Computed values

PBE gives trigonal Ga$_3$AlAsSb$_3$ (space group P3m1) a N(E) within ~0.2 eV of E$_F$ of 0.040 states/eV per atom.
LDA predicts that trigonal HfMoN$_2$ (space group P$\bar{3}$m1) (remark: doubtful) has a N(E) within ~0.2 eV of E$_F$ of 0.260 states/eV per atom.